First-principles data

When nickel zinc germanide (Ni2Zn3Ge) [#227] is calculated with DFT (r2SCAN), the root-mean-square displacement of Ni along one axis at 0 K is 0.042 Å, the root-mean-square displacement of Zn along one axis at 0 K is 0.049 Å and the root-mean-square displacement of Ge along one axis at 0 K is 0.040 Å.

When free holes in 4M-YSeF is calculated with HSE06 + SOC, the thermopower at 600 K for a doping level of 1e+18 cm⁻³ is 549 μV K⁻¹, the thermopower at 600 K for a doping level of 1e+19 cm⁻³ is 352 μV K⁻¹, the thermopower at 600 K for a doping level of 1e+20 cm⁻³ is 167 μV K⁻¹ and the thermopower at 600 K for a doping level of 1e+21 cm⁻³ is 50 μV K⁻¹.

When potassium iron fluoride (K2FeF5) [#62] is calculated with r2SCAN+U, the √⟨u_a²⟩ of K at 298 K is 0.145 Å, the rms displacement of K along the b axis at 298 K is 0.132 Å, the √⟨u_c²⟩ of K at 298 K is 0.130 Å, the √⟨u_a²⟩ of Fe at 298 K is 0.098 Å, the rms displacement of Fe along the b axis at 298 K is 0.088 Å and the √⟨u_c²⟩ of Fe at 298 K is 0.092 Å.

We ran DFT (r2SCAN) on ZrMoGe [Pnma] and found that its T_c (μ* = 0.10) is 0.24 K and its T_c (μ* = 0.16) is 0.00 K.

When sodium copper scandium fluoride (Na2CuScF7) [#62] is calculated with DFT (r2SCAN), the Na phonon band center is 183 cm-1, the Cu phonon band center is 221 cm-1, the Sc phonon band center is 298 cm-1 and the F phonon band center is 278 cm-1.

When free holes in yttrium silver magnesium telluride (YAgMgTe3) [#11] is calculated with r2SCAN + SOC (remark: The undoped crystal's own electrons and holes change the coefficient by 10 μV/K or more up to 10¹⁸ per cm³ at 600 K and up to 10¹⁹ at 900 K, and the second set's often at heavier doping and lower temperature too. Those values, of which some even have their sign reversed, hang on the gap, and on giving electrons and holes the same relaxation time. r2SCAN usually makes a gap too narrow. HSE06 gives these bands a gap of 0.89 eV), the maximum PF/τ at 300 K is 4.1 ×10¹⁰ W/(m K² s), the maximum PF/τ at 600 K is 12 ×10¹⁰ W/(m K² s) and the maximum PF/τ at 900 K is 20 ×10¹⁰ W/(m K² s).

We ran r2SCAN + SOC on CdCu2SiSeS3 [#8] (remark: The undoped crystal's own electrons and holes change the coefficient by 10 μV/K or more up to 10¹⁸ per cm³ at 900 K, and the second set's often at heavier doping and lower temperature too. Those values hang on the gap, and on giving electrons and holes the same relaxation time. r2SCAN usually makes a gap too narrow. HSE06 gives these bands a gap of 2.08 eV) and found that its undoped Seebeck coefficient along the best-conducting direction at 900 K is -453 μV K⁻¹, its intrinsic Seebeck coefficient along the second most conductive axis at 900 K is -484 μV K⁻¹ and its intrinsic thermopower along the third most conductive direction at 900 K is -514 μV K⁻¹.

When CuAlSnS4 [Imma] is calculated with DFT (r2SCAN), the pressure shift rate of the highest-frequency vibrational mode is 6.7 cm-1/GPa, the Grüneisen parameter γ_i of the highest-wavenumber mode is 1.49, the minimum Grüneisen coefficient of vibrational modes with wavenumbers of at least 50 cm-1 is -0.2 and the B is 87 GPa.